Computed values

Formula; Space group; Case; Theory; Remark; Formation enthalpy [eV]
tetragonal copper cadmium germanium selenide; -; Ge_Cd× center, 32-atom cell, from the pure elements; PBE; -; 1.39
aluminum telluride; #146; V_Te× center (site 3 of 4), 30-atom cell, Al-rich; LDA; doubtful: it includes the strain energy of another functional's geometry; 2.68
ZnMgO2; #156; Mg_Zn× center, 36-atom cell, from the pure elements; r2SCAN+D3(BJ); -; -2.52
AlGa2N3; #44; V_Ga× center, 30-atom cell, from the pure elements; SevenNet-0 (machine-learned potential); -; 7.55
MnP-type nickel monosilicide; -; Si_Ni× center, 32-atom cell, Ni-rich; PET-OMat-S (machine-learned potential); -; 3.49
wurtzite zinc sulfide; -; F_i× center, 36-atom cell, Zn-rich; PBEsol; -; -1.22
Sn3SiO8; #65; V_O× center (next to 3 Sn), 24-atom cell, from the pure elements; MACE-MPA-0 (machine-learned potential); -; 4.51
GeSiO4; #65; V_Si× center, 24-atom cell, from the pure elements; PBE; doubtful: it includes the strain energy of another functional's geometry; 13.65
GeSb2Se4; #160; V_Sb× center (site 2 of 2), 28-atom cell, from the pure elements; PET-MAD-S 1.6 (machine-learned potential); doubtful: it includes the strain energy of another functional's geometry; 0.28
PdPtSi; #119; V_Pt× center, 24-atom cell, from the pure elements; PET-MAD-S 1.6 (machine-learned potential); doubtful; 2.01
InCu7O4; C2/m; neutral O vacancy (3-fold site), 24-atom cell, from the pure elements; SevenNet-l3i5 (machine-learned potential); doubtful: it relaxed to a cell whose proportions differ from the given one's by over 8%; 2.20
In3Ga2Sb2As3; Cm; neutral In-on-Ga antisite (next to 1 As and 3 Sb), 30-atom cell, from the pure elements; r2SCAN+rVV10; doubtful: it includes the strain energy of another functional's geometry; -0.02
InSc2Y2N5; #12; V_N× center (next to 2 Sc and 4 Y), 30-atom cell, from the pure elements; PBEsol; -; 3.82
1T-platinum ditelluride; -; O_i× center, 27-atom cell, Te-rich; MACE-MPA-0 (machine-learned potential); doubtful: it includes the strain energy of another functional's geometry; -0.03
NbMo; Cmm2; neutral Nb vacancy (site 1 of 3), 24-atom cell, Nb-rich; r²SCAN; -; 3.43
Al6Ag; #12; V_Al× center (next to 3 Ag and 9 Al), 28-atom cell, Al-rich; AM05; doubtful: it includes the strain energy of another functional's geometry; 0.83
B-type Sc2O3; C2/m; neutral O interstitial, 30-atom cell, O-rich; PBE; -; 1.49
Zn4MgO5; #160; V_O× center (site 1 of 5), 30-atom cell, from the pure elements; optB88-vdW; doubtful: it includes the strain energy of another functional's geometry; 4.73
TiAg2BaS4; #23; V_Ba× center, 32-atom cell, from the pure elements; PET-OMat-S (machine-learned potential); -; 5.78
Al2Ga2SiO8; #12; V_Al× center, 26-atom cell, from the pure elements; PBEsol; -; 12.63
diamond cubic silicon; #227; H_i× center, 32-atom cell, from the pure elements; rev-vdW-DF2; doubtful: it includes the strain energy of another functional's geometry; 1.62
Al2GaInN4; #8; V_Ga× center (site 2 of 2), 32-atom cell, from the pure elements; MACE-MPA-0 (machine-learned potential); -; 6.85
CuAl2-type CrSb2; I4/mcm; neutral Sb vacancy, 24-atom cell, Cr-rich; r²SCAN; doubtful: it includes the strain energy of another functional's geometry; 0.28
HfTiSi4; Amm2; neutral Ti vacancy, 30-atom cell, from the pure elements; PBEsol; -; 2.84
TiZrHfN3; #156; C_i× center, 24-atom cell, from the pure elements; PET-OMAD-S (machine-learned potential); -; 4.32
Sn2Pt2TiZr; #160; V_Sn× center (4-fold site), 24-atom cell, from the pure elements; r²SCAN; -; 4.25
GaAlAsSb; #6; V_Al× center (next to 3 As and 1 Sb), 32-atom cell, from the pure elements; MACE-MPA-0 (machine-learned potential); -; 1.96
Sc4InN5; R-3m; neutral In-on-Sc antisite (site 2 of 2), 30-atom cell, from the pure elements; WC; doubtful: it includes the strain energy of another functional's geometry; 4.98
HfTeS2; P21/m; neutral Hf vacancy, 32-atom cell, from the pure elements; r2SCAN+D3(BJ); -; 6.76
VMoS2Se2; P-6m2; neutral Mo vacancy, 24-atom cell, from the pure elements; PET-OMat-S (machine-learned potential); doubtful: it includes the strain energy of another functional's geometry; 6.29
GeSb2Se2Te2; -; Ge_Sb× center (next to 6 Te) in a sheet, 28-atom cell, from the pure elements; PBEsol; doubtful: it includes the strain energy of another functional's geometry; -0.08
SnGe3; #160; H_i× center, 28-atom cell, Sn-rich; PBEsol; -; 1.07